4H-SiC, interstitial fluorine atom next to a silicon monovacancy, on the quasi-cubic site of Si, net spin 1 μB at charge -2 and 0 μB at charge -3 by r²SCAN (remark: such barriers missed their lab check, and real ones can be far lower) → classical electron-capture energy barrier from the crossing of the configuration-coordinate curves, initial charge -2 0.08 eV, Marcus electron-capture barrier, q = -2 0.07 eV